First-principles data

DFT-r2SCAN run on Ti3SiO8 (Immm) (remark: doubtful: the cell and its end members may not have kept one structure) finished: energy of mixing from TiO2 and SiO2 in the P42/mnm structure = 47.77 meV/atom